| formula | case | method | remark | result |
|---|---|---|---|---|
| H-covered Si(111) with one adatom bound to each topmost Si | etch step (*Si)3SiH + Br(g) → (*Si)3Si• + HBr(g) (Br• taking H), simulation box with 1.15 nm² in-plane area | HSE06-D3(BJ)//r²SCAN+rVV10 with a ωB97M-V cluster correction | not checked against measurements; the product is barely a minimum | desorption energy of the gas-phase product 0.14 eV |
| uncovered GaN (10-10) crystal face | etch step *NH2 + *NH → *N + NH3(g) (NH3 forming from NH2 and a neighbouring NH; once the site has reacted with 3 HBr), simulation box with 0.99 nm² in-plane area | r²SCAN+rVV10 | not checked against measurements; a better way to the gas may need less; includes a rearrangement after desorption | desorption energy of the gas-phase product 1.36 eV |
| uncovered AlN (10-10) crystal face | etch step *NH2 + *NH → *N + NH3(g) (NH3 forming from NH2 and a neighbouring NH; once the site has reacted with 3 HBr), simulation box with 0.93 nm² in-plane area | RPBE//r²SCAN+rVV10 | not checked against measurements; a better way to the gas may need less | desorption energy of the gas-phase product 0.68 eV |
| (101)-oriented SiO2 in the alpha-cristobalite phase with 4.9 surface Cl atoms per nm² | etch step (*O)3SiCl + HCl(g) + H2O(g) → (*O)2SiCl2 + *OH + H2O(g) (HCl breaking the Si-O back bond, with H2O as the proton's relay), simulation box with 1.63 nm² in-plane area | RPBE//r²SCAN+rVV10 | not checked against measurements; a better way to the gas may need less | desorption energy of the gas-phase product -0.05 eV |
| β-Si3N4(0001) with 6.0 OH and 6.0 NH per nm² | etch step (*N)2(*NH)Si(OH) + HF(g) + HF(g) → (*N)(*NH)SiF(OH) + *NH + HF(g) (HF breaking the Si-N back bond (to *N), with a second HF as the proton's relay), 1.50 nm² cell | HSE06-D3(BJ)//r²SCAN+rVV10 | not checked against measurements; a better way to the gas may need less; the surface is metastable, as it has a lower form | desorption energy of the gas-phase product 0.53 eV |
| LiF(100) | ligand transfer F* + Htfac → tfac* + HF (tfac = trifluoroacetylacetonate), which hands tfac to a top Li atom (originally bonded to 5 F), periodic surface cell, 1.18 nm² in area | r²SCAN+rVV10 | not checked against measurements; includes a rearrangement after desorption; the ligand ends on another atom | E_des of the gaseous product -0.16 eV |
| 4H-SiC(0001) slab whose top-layer Si atoms are each capped with a single H | etch step (*C)3Si• + Br2(g) → (*C)3SiBr + Br(g) (the dangling bond taking Br from Br2), simulation box with 0.98 nm² in-plane area | HSE06-D3(BJ)//r²SCAN+rVV10 with a CCSD(T) cluster correction | not checked against measurements; on the hexagonally stacked one of this polytype's two terraces | desorption energy of the gas-phase product 0.16 eV |
| bare m-WO3(001) surface | etch step *W + *OH + HBr(g) → *W-Br + H2O(g) (HBr turning OH into H2O; once the site has reacted with 1 HBr), periodic surface cell, 1.08 nm² in area | HSE06-D3(BJ)//r²SCAN+rVV10 | not checked against measurements; a better way to the gas may need less | E_des of the gaseous product 0.96 eV |
| chlorine-passivated Si0.5Ge0.5(100)-2×1 surface with a single Cl bonded to every dimer atom | etch step (*Si)SiCl3 + *Ge-Cl → *Si-*Ge + SiCl4(g), where the two that stay were already bonded before the step (SiCl4 leaving, with a neighbour's Cl; once the site has reacted with 2 Cl2), Si site with initial bond lengths Si–Cl 2.05, 2.05, 2.06 Å and Si–Si 2.46 Å, 2.46 Å bond cleaved, 1.22 nm² cell | r²SCAN+rVV10 | this method missed its lab check on desorption; includes a rearrangement after desorption; includes the strain of a crowded layer; may include the relief of strain in an etched pit; one random arrangement of the alloy | desorption energy of the gas-phase product -0.23 eV |
| ZrF4(100) in the β phase | ligand transfer F* + SiCl4 → Cl* + SiFCl3, which hands Cl to a top Zr atom (originally bonded to 6 F; already with 2 Cl in place of as many F), periodic surface cell, 1.54 nm² in area | r²SCAN+rVV10 | not checked against measurements; includes a rearrangement after desorption; other bonds change too | E_des of the gaseous product -0.46 eV |
| amorphous Si2N2O with 1.7 × 10¹⁴ NH2/cm², 3.4 × 10¹⁴ OH/cm² and 3.4 × 10¹⁴ NH/cm² | etch step (*N)(*O)2SiF + HF(g) + H2O(g) → (*N)(*O)SiF2 + *OH + H2O(g) (HF breaking the Si-O back bond, with H2O as the proton's relay), at the Si initially bonded to F (1.59 Å), O (1.62 Å), O (1.62 Å) and N (1.70 Å), breaking its 1.62 Å bond, 1.18 nm² cell | r²SCAN+rVV10 | not checked against measurements; a better way to the gas may need less; its edge-sharing tetrahedra may be unusually reactive; one patch of a glass that a learned potential made; one site of one small amorphous model; the surface is metastable, as it has a lower form | desorption energy of the gas-phase product 0.64 eV |
| W(110) with a terrace Cl coverage of 0.9 nm⁻² | etch step *WO + *Cl → WOCl(g) (the W is an adatom, and takes Cl from the terrace), periodic surface cell, 1.13 nm² in area | r²SCAN+rVV10 | not checked against measurements; the open-shell product is less sure | E_des of the gaseous product 6.73 eV |
| OH-terminated a-HfO2, 6.7 OH/nm² | etch step *Hf + *OH + HCl(g) → *Hf-Cl + H2O(g) (HCl turning OH into H2O), periodic surface cell, 1.19 nm² in area | RPBE//r²SCAN+rVV10 | not checked against measurements; a better way to the gas may need less; one patch of a glass that a learned potential made | E_des of the gaseous product 0.32 eV |
| SnO2(110) (rutile, P4_2/mnm, clean surface) | etch step *OH + *OH → *O + H2O(g) (H2O forming from OH and a neighbouring OH; once the site has reacted with 2 HBr), simulation box with 1.29 nm² in-plane area | HSE06-D3(BJ)//r²SCAN+rVV10 | not checked against measurements; includes a rearrangement after desorption; sensitive to the slab's thickness | desorption energy of the gas-phase product 0.76 eV |
| bare tetragonal W2N(001), of the β-Mo2N type | etch step *W + *NH2 + HF(g) → *W-F + NH3(g) (HF turning NH2 into NH3; once the site has reacted with 2 HF), periodic surface cell, 1.46 nm² in area | rev-vdW-DF2//r²SCAN+rVV10 | not checked against measurements; a better way to the gas may need less; its electronic state is in doubt; the surface is metastable, as it has a lower form | E_des of the gaseous product 1.81 eV |
| a-InGaZnO4 surface with an areal OH density of 6.9 × 10¹⁴ cm⁻² | reaction O-SiMe2(NMe2)* + H2O → O-SiMe2(OH)* + HNMe2 (co-reactant's ligand exchange; following O-H* + SiMe2(NMe2)2 → O-SiMe2(NMe2)* + HNMe2; the grafted Si is bonded to one O of the surface), simulation box cross-sectional area: 1.16 nm2 | RPBE//r²SCAN+rVV10 | not checked against measurements; includes a rearrangement after desorption; one patch of a glass that a learned potential made; the by-product is still bonded | gaseous product desorption energy -1.49 eV |
| a-Al2O3 surface at a coverage of 7.2 F nm⁻² | etch step *AlF + *O + HF(g) + HF(g) → *AlF-F + *O-H + HF(g) (HF splitting its H-F bond over AlF and O, with a second HF as the proton's relay), at a site with one Al whose initial F bond is 1.78 Å and whose O bonds are 1.80, 1.88, 1.88 and 1.88 Å, lateral cell area 1.11 nm² | HSE06-D3(BJ)//r²SCAN+rVV10 | not checked against measurements; a better way to the gas may need less; one patch of a glass that a learned potential made; one site of one small amorphous model; the surface is metastable, as it has a lower form | desorption energy of the gas-phase product 0.82 eV |
| CuCl(110) | ligand transfer Cl* + BBr3 → Br* + BClBr2, which hands Br to a top Cu atom (originally bonded to 3 Cl), periodic surface cell, 1.60 nm² in area | RPBE//r²SCAN+rVV10 | not checked against measurements; includes a rearrangement after desorption; the ligand ends on another atom; the whole slab distorted, so it may not be the real surface | E_des of the gaseous product -0.91 eV |
| bare GaSb(110) | etch step *Ga + *SbH2 + HCl(g) → *Ga-Cl + SbH3(g) (HCl turning SbH2 into SbH3; once the site has reacted with 2 HCl), 1.58 nm² cell | rev-vdW-DF2//r²SCAN+rVV10 | not checked against measurements; a better way to the gas may need less | desorption energy of the gas-phase product 0.66 eV |